Calculated properties

When molybdenum boron carbide (space group Cmcm, orthorhombic) (compare: mixture) is calculated with RPBE, the V0 (RPBE) is 10.55 Å3/atom and the RPBE formation energy is -0.245 eV atom⁻¹.